Computed values

Crystal & Method & Calculated E_g [eV] & experiment \\
\hline
B3 beryllium telluride & HSE06 & 2.69 & band gap 2.8 eV (zinc blende, 300 K, indirect, optical reflection) \\